Simulation summary

LN-type zinc metatitanate by hybrid DFT (HSE06) -> ε_inf 4.98, RI 2.23, optical anisotropy Δn 0.127, electronic zero-frequency reflectivity R(0) 0.145, αe 6.98 Å³ per formula unit
chromium(III) tetraphosphate (P21/c) by hybrid DFT (HSE06) -> ε_inf 2.88, RI 1.70, optical anisotropy Δn 0.034, electronic zero-frequency reflectivity R(0) 0.067, αe 20.8 Å³ per formula unit
Mg3ZnO4 (Cmmm) by hybrid DFT (HSE06) -> ε_inf 3.28, RI 1.81, optical anisotropy Δn 0.005, electronic zero-frequency reflectivity R(0) 0.083, αe 7.74 Å³ per formula unit
C10H20CaN2O8S2 (P-1) by hybrid DFT (HSE06) -> ε_inf 2.44, RI 1.56, optical anisotropy Δn 0.122, electronic zero-frequency reflectivity R(0) 0.048, αe 30.0 Å³ per formula unit
Ba3Ga3N5 (C2/c) by hybrid DFT (HSE06) -> ε_inf 5.60, RI 2.37, optical anisotropy Δn 0.092, electronic zero-frequency reflectivity R(0) 0.165, αe 27.7 Å³ per formula unit
BaAu2GeSe3S (P1) by hybrid DFT (HSE06) -> ε_inf 6.58, RI 2.56, optical anisotropy Δn 0.300, electronic zero-frequency reflectivity R(0) 0.193, αe 33.3 Å³ per formula unit
C12H22CaO14 (C2) by hybrid DFT (HSE06) -> ε_inf 2.45, RI 1.56, optical anisotropy Δn 0.074, electronic zero-frequency reflectivity R(0) 0.048, αe 30.7 Å³ per formula unit
CdZnO2 (Pna21) by hybrid DFT (HSE06) -> ε_inf 4.23, RI 2.06, optical anisotropy Δn 0.016, electronic zero-frequency reflectivity R(0) 0.119, αe 6.85 Å³ per formula unit
Y6FeSi2S14 (P3) by r2SCAN and HSE06 -> ε_inf 6.35, ionic contribution to the dielectric constant 9.70, RI 2.52, optical anisotropy Δn 0.002, electronic zero-frequency reflectivity R(0) 0.186, αe 72.8 Å³ per formula unit
tungsten dinitride (Fd-3m) by DFT (r2SCAN) -> ε_inf 8.64, ionic contribution to the dielectric constant 15.2, RI 2.94, optical anisotropy Δn 0.000, electronic zero-frequency reflectivity R(0) 0.242, αe 13.2 Å³ per formula unit
AgZn2GaTe4 (I-42m) by hybrid DFT (HSE06) -> ε_inf 8.01, RI 2.83, optical anisotropy Δn 0.003, electronic zero-frequency reflectivity R(0) 0.228, αe 38.9 Å³ per formula unit
LiBaAs (P-6m2) by hybrid DFT (HSE06) -> ε_inf 7.79, RI 2.79, optical anisotropy Δn 0.354, electronic zero-frequency reflectivity R(0) 0.223, αe 13.3 Å³ per formula unit